First-principles data

According to DFT-r2SCAN, the (001) surface of Dy2ThGa4 [Immm] has a r2SCAN energy change on adsorption of H$_{2}$O without dissociation of -0.89 eV.

According to DFT-r2SCAN, the (100) face of rhodium ditelluride (RhTe$_{2}$) [Pa-3] has a r2SCAN energy change on adsorption of H$_{2}$O without dissociation of -0.22 eV.

At the DFT-r2SCAN level, Ti$_{2}$TaMo$_{2}$(001) [I4/mmm] shows a r2SCAN energy change on adsorption of H$_{2}$O without dissociation of -0.79 eV.

According to DFT-r2SCAN, the (210) surface of In2AsS [P4/mmm] has a r2SCAN energy change on adsorption of H$_{2}$O without dissociation of -0.44 eV.

According to DFT-r2SCAN, Gd$_{3}$Mg$_{3}$In$_{2}$Pb(11-21) [P-62m] has a r2SCAN energy change on adsorption of H$_{2}$O without dissociation of -0.90 eV.

At the DFT-r2SCAN level, Ga$_{2}$AsS(110) [P4/mmm] shows a r2SCAN energy change on adsorption of H$_{2}$O without dissociation of -0.27 eV.

According to DFT-r2SCAN, Sc$_{2}$Zr$_{2}$N$_{3}$(31-1) [C2/m] has a r2SCAN energy change on adsorption of H$_{2}$O without dissociation of -0.75 eV.

At the DFT-r2SCAN level, Na$_{3}$Sn$_{4}$S$_{8}$(100) [C2/m] shows a r2SCAN energy change on adsorption of H$_{2}$O without dissociation of -0.55 eV.

According to DFT-r2SCAN, HoRhIn(11-21) [P-62m] has a r2SCAN energy change on adsorption of H$_{2}$O without dissociation of -0.92 eV.

At the DFT-r2SCAN level, Fe$_{5}$Ir$_{7}$(201) [Cmmm] shows a r2SCAN energy change on adsorption of H$_{2}$O without dissociation of -0.50 eV.

According to DFT-r2SCAN, LaTiN$_{2}$(001) [Pmmn] has a r2SCAN energy change on adsorption of H$_{2}$O without dissociation of -1.01 eV.

According to DFT-r2SCAN, HfCo$_{3}$Si$_{2}$(100) [C2/m] has a r2SCAN energy change on adsorption of H$_{2}$O without dissociation of -1.05 eV.